DFT results

[r2SCAN meta-GGA] La6AuZn5 (space group Immm), 197Au nuclear gamma resonance (NGR) spectrum: QS(Au) = 0.51 mm/s, gold electric field gradient (Vzz) = 4.46 ×10²¹ V/m², electric field gradient asymmetry η at the gold nucleus = 0.70
[r2SCAN shifted to the HSE06 gap] Rb3K2UO6 (space group C2/m): Δn(λ → ∞) = 0.044
[r2SCAN meta-GGA] Ba4PtSn (space group C2/c), 119Sn nuclear gamma resonance (NGR) spectrum: Sn isomer shift relative to CaSnO3 or SnO2 = 1.98 mm/s, QS(Sn) = -0.74 mm/s, tin electric field gradient (Vzz) = 8.68 ×10²¹ V/m², electric field gradient asymmetry η at the tin nucleus = 0.40
[r2SCAN meta-GGA] Gd3Pt2In3 (space group P-62m): platinum electric field gradient (Vzz) = 31.1 ×10²¹ V/m², electric field gradient asymmetry η at the platinum nucleus = 0.01
[r2SCAN with HSE06 band edges] La3GaO6 (space group Cmc2_1), substitutional Mg impurity at the Ga site (Mg_Ga), in the growth regime where the defect forms most readily: ΔHf (EF = E_VBM + Eg/2) = -0.01 eV
[r2SCAN+rVV10] RbHgZnCl5 (space group C2/c): absolute value of eQV_zz/h at the mercury nucleus = 222 MHz, maximum mercury nuclear quadrupole resonance (NQR) frequency = 113 MHz
[r2SCAN with HSE06 band edges] B8 barium monoxide, substitutional Na impurity at the Ba site (Na_Ba), in the growth regime where the defect forms most readily: formation energy (charge -1, Fermi level at VBM) = 1.74 eV
[r2SCAN+SOC] Mn2PdAu (space group Pmmm): magnetic anisotropy constant K = 0.76 MJ/m³, MCA energy = 0.15 meV per magnetic atom